When a Si atom (in a molecule with no bond to the surface; bonded to 2 N and 2 C) of intact adsorbed SiMe2(NMe2)2 on α-cristobalite SiO2(101) with 4.9 single silanols per nm² (coverage 0.61 per nm²) is calculated with r2SCAN on r2SCAN+rVV10 geometries, the Bader charge of Si (ground state) is 2.93 e, the Bader charge of Si (with the core hole, counting its charge) is 2.43 e and the adsorbate's gain of Bader electrons with the core hole (which overstates the charge transfer) is 0.06.
We ran a collision-limit estimate on CCSD(T)//PBE0-D3(BJ) on the gas-phase reaction Hf(NMe2)2 → Hf(NMe2) + NMe2 (remark: not checked against measurements) and found that its log10 of an upper bound on the high-pressure rate constant in s⁻¹ (200 °C) is -24.9, its log10 of an upper bound on the high-pressure rate constant in s⁻¹ (300 °C) is -17.1 and its log10 of an upper bound on the high-pressure rate constant in s⁻¹ (400 °C) is -11.7.
We ran r2SCAN+rVV10 on (3-aminopropyl)triethoxysilane adsorbed on Si(100)-(2×1), with one H on each dimer atom (coverage 0.42 × 10¹⁴ cm⁻², molecular state) and found that its net Bader charge on the adsorbate is 0.00 e and its vacuum level shift on adsorption is -0.41 eV.
We ran r2SCAN+rVV10 on OH on clean Mo(110) (coverage 0.89 × 10¹⁴ cm⁻², molecular state) and found that its deformation energy of the surface is 0.13 eV, its deformation energy of the adsorbate is 0.01 eV, its interaction energy of the deformed adsorbate and surface is -4.64 eV, its nonlocal dispersion term of the adsorption energy is -0.14 eV, its zero-point energy change on adsorption is 0.13 eV and its highest harmonic wavenumber of the adsorbate is 3770 cm-1.
When an O vacancy with 2 added H atoms near the amorphous Al$_2$O$_3$/bixbyite In$_2$O$_3$(001) interface (2.4 Å deep in bixbyite-phase In$_2$O$_3$, relative to interface 1) is calculated with HISS (remark: one site in one model; shallow levels aren't counted; the passivant doesn't stay bonded at the defect; a nearby site is lower; a lower state of another sort isn't counted; its depth differs with its charge), the stable charge with the Fermi level at the VBM of bixbyite In2O3 is 4 e and the stable charge with the Fermi level at the CBM of bixbyite In2O3 is 2 e.
When the reaction Ta(NMe2)5 → Ta(NMe2)4* + NMe2* (dissociative adsorption) on bare amorphous InGaZnO4 (surface supercell of 1.16 nm²) is calculated with r2SCAN+rVV10 (remark: one patch of a glass that a learned potential made; other bonds change too), the zero-point correction to the activation barrier (from the adsorbed state) is 0.00 eV, the zero-point correction to the transition-state energy (relative to the separated reactants) is 0.01 eV and the zero-point correction to the reaction energy (from the separated reactants to the product) is 0.02 eV.
We ran binary-encounter-Bethe (BEB) theory on Hartree-Fock orbitals with an ωB97M-V threshold on gaseous SbH2(SiMe3) (name: dihydrido(trimethylsilyl)antimony) (remark: not checked against measurements) and found that its total electron-impact ionization cross section at 70 eV is 17.5 Å², its total electron-impact ionization cross section at 100 eV is 16.5 Å², its total electron-impact ionization cross section at 200 eV is 12.4 Å², its total electron-impact ionization cross section at 500 eV is 7.00 Å² and its total electron-impact ionization cross section at 1000 eV is 4.17 Å².
We ran ωB97M-V/SMD//B3LYP-D4 on the aqueous reaction H2O + Al(OH)2(OAl(OH)2(H2O))(H2O) → Al(OH)3(H2O) + Al(OH)3(H2O) (undissociated solutes at 1 mol L⁻¹ in pure water, no explicit solvent molecules) (remark: checked against only a few measurements) and found that its Gibbs energy of reaction at 25 °C is 35.4 kJ/mol and its electronic energy of reaction is 63.4 kJ/mol.
We ran HSE06 ΔSCF on r2SCAN+rVV10 geometries on an N atom (in C10H24MoN3; bonded to 2 C and Mo, and to Hf of the surface) of the adsorbed product of the step O-H* + Mo(NtBu)2(NMe2)2 → O-Mo(NtBu)2(NMe2)* + HNMe2 on hydroxylated monoclinic HfO2(-111), with 2.3 terminal OH and 2.3 bridging OH per nm² (coverage 0.76 per nm²) (remark: not checked against measurements; the product may have lower forms) and found that its core-level N 1s binding-energy shift (relative to N bonded to 2 C and Mo in gaseous Mo(NtBu)2(NMe2)2) is 0.29 eV.
We ran transition-state theory with Eckart tunneling on ωB97M-V//ωB97X-D3(BJ) on the gas-phase reaction WF6 + cyclo[OSiH2OSiH2OSiH2] → W(OSiH2OSiH2OSiH2F)F5 (second reactant: a molecular model of a siloxane ring of three Si; surface modeled: silica) (remark: not checked against measurements; part of the path wasn't followed, so the barrier may be higher) and found that its log10 of the reaction probability per collision (100 °C, high-pressure limit) is -15.1, its log10 of the reaction probability per collision (200 °C, high-pressure limit) is -13.0, its log10 of the reaction probability per collision (300 °C, high-pressure limit) is -11.6 and its log10 of the reaction probability per collision (400 °C, high-pressure limit) is -10.6.
We ran r2SCAN+rVV10 on B$_2$H$_6$ on clean W(110) (coverage 0.88 × 10¹⁴ cm⁻², molecular state) (remark: partly dissociated, with a bond stretched by over 18%; at best metastable, as a reacted form is lower in r2SCAN+rVV10) and found that its deformation energy of the surface is 0.12 eV, its deformation energy of the adsorbate is 2.09 eV, its interaction energy of the deformed adsorbate and surface is -3.75 eV and its nonlocal dispersion term of the adsorption energy is -0.28 eV.
When a freestanding 0.64 nm (0001) film of Ru (P6$_3$/mmc) (slab of 3 atomic layers, ordered F adlayer (7.9 atoms/nm²) on the top surface) is calculated with r²SCAN (remark: this method missed its lab check on elements' work functions), the work function (mean of the top and bottom faces) is 5.87 eV.
We ran r2SCAN+rVV10 on a C atom (bonded to 2 H and C, and to 2 Ru of the surface; one of 2 alike) of intact adsorbed (2,4-dimethylpentadienyl)(ethylcyclopentadienyl)ruthenium on bare RuAl (110) substrate (adsorbed at an areal density of 1.00/nm²) (remark: partly dissociated, with a bond stretched by over 18%) and found that its shortest bond length C-H is 1.10 Å, its longest bond length C-H is 1.18 Å, its bond length C-C is 1.50 Å, its shortest bond length C-Ru (to the surface) is 2.17 Å, its longest bond length C-Ru (to the surface) is 2.39 Å and its height above the adsorbate-free surface's top heavy atom is 1.9 Å.
We ran r2SCAN on r2SCAN+rVV10 geometries on the reaction Si-N + H2 → Si-H + H-N of one molecule with one Si-N bond in silicon-rich amorphous SiN:H network in which H makes up 13% of the atoms (Si$_{52}$N$_{56}$H$_{16}$ cell) (one Si–N bond (1.79 Å) chosen for a low-lying TS, with 2 N and 2 Si around the attacked Si and 3 Si around the leaving N, whose other bonds lie at 112° and 115° to it) (remark: barely checked against measurements; the glass is a bond-switching model; probably about 0.2 eV too low, to judge by coupled cluster on molecules; the attacked bond doesn't fully break) and found that its transition-state energy (relative to the free gas and the empty glass) is 1.42 eV and its activation barrier (from the molecule's lowest state beside the bond) is 1.09 eV.
When the gas-phase reaction Hf(NHEt)(NMe2)3 → HfH(NMe2)3 + HN=CHMe is calculated with transition-state theory on ωB97M(2)//PBE0-D3(BJ) (remark: not checked against measurements; the saddle lies below the separated products), the log10 of the high-pressure rate constant in s⁻¹ (200 °C) is -5.4, the log10 of the high-pressure rate constant in s⁻¹ (300 °C) is -2.2 and the log10 of the high-pressure rate constant in s⁻¹ (400 °C) is 0.0.
When an O atom (bonded to 1 In, 1 Ga and 1 Zn; 3.37 Å from the defect) at an O vacancy (charge +2; the missing O was bonded to 1 Ga and 3 Zn; nearest metals Zn at 1.8 Å, Zn at 2.3 Å, Zn at 2.3 Å, Ga at 2.3 Å and Ga at 3.2 Å) in a-In–Ga–Zn–O with cation ratio In:Ga:Zn = 1:1:4 is calculated with r²SCAN (remark: such values missed their lab check; a learned potential made the glass; includes a lasting rearrangement of the glass), the quadrupole coupling C_Q of ¹⁷O is -3.25 MHz and the field-gradient asymmetry η is 0.65.